Calculated properties

Q: What does r2SCAN meta-GGA give for ZrNb4Ir5 (space group P4/mmm)?
A: The bare conduction-electron plasma energy E_p is 6.92 eV, the lowest principal unscreened plasma frequency is 6.37 eV, the lowest plasmon energy is 13.25 eV, the solar absorptance of an opaque sample is 37 %, the luminous transmittance of a 10 nm thick film is 14 % and the width of the hyperbolic frequency range is 0.00 eV.

Task: estimate the r2SCAN meta-GGA result for Ni5GaAl2 (space group I4/mmm).
Answer: bare conduction-electron plasma energy E_p 5.01 eV, lowest principal unscreened plasma frequency 4.43 eV, lowest plasmon energy 17.11 eV, −Re(ε)/Im(ε) at a wavelength of 633 nm 0.29, solar absorptance of an opaque sample 40 % and luminous transmittance of a 10 nm thick film 33 %

Task: estimate the r2SCAN meta-GGA result for VCr3 (space group Cmcm).
Answer: bare conduction-electron plasma energy E_p 4.53 eV, lowest principal unscreened plasma frequency 4.34 eV, lowest plasmon energy 10.07 eV, solar absorptance of an opaque sample 46 %, luminous transmittance of a 10 nm thick film 13 % and width of the hyperbolic frequency range 0.00 eV

Q: What does r2SCAN meta-GGA give for Co2ZnSn (space group Fm-3m)?
A: The bare conduction-electron plasma energy E_p is 4.45 eV, the lowest plasmon energy is 18.23 eV, the solar absorptance of an opaque sample is 49 %, the luminous transmittance of a 10 nm thick film is 30 % and the avg. Im ε_inter for λ from 800 to 2500 nm is 21.

Q: What does r2SCAN meta-GGA give for CoPd2S4 (space group Imma)?
A: The bare conduction-electron plasma energy E_p is 2.75 eV, the lowest principal unscreened plasma frequency is 2.56 eV, the lowest plasmon energy is 21.14 eV, the solar absorptance of an opaque sample is 49 %, the luminous transmittance of a 10 nm thick film is 26 % and the width of the hyperbolic frequency range is 0.00 eV.

Q: What does r2SCAN meta-GGA give for YPd5S (space group P4/mmm)?
A: The bare conduction-electron plasma energy E_p is 2.96 eV, the lowest principal unscreened plasma frequency is 2.87 eV, the solar absorptance of an opaque sample is 48 %, the luminous transmittance of a 10 nm thick film is 27 %, the width of the hyperbolic frequency range is 0.00 eV and the avg. Im ε_inter for λ from 800 to 2500 nm is 25.

Task: estimate the r2SCAN meta-GGA result for PrPdIn (space group P-62m).
Answer: bare conduction-electron plasma energy E_p 3.47 eV, lowest principal unscreened plasma frequency 2.92 eV, lowest plasmon energy 11.78 eV, solar absorptance of an opaque sample 44 %, luminous transmittance of a 10 nm thick film 25 % and width of the hyperbolic frequency range 0.00 eV

Q: What does r2SCAN meta-GGA give for NiPtZnAl (space group F-43m)?
A: The bare conduction-electron plasma energy E_p is 7.36 eV, the lowest plasmon energy is 18.26 eV, the −Re(ε)/Im(ε) at a wavelength of 633 nm is 0.54, the solar absorptance of an opaque sample is 34 %, the luminous transmittance of a 10 nm thick film is 40 % and the avg. Im ε_inter for λ from 800 to 2500 nm is 8.6.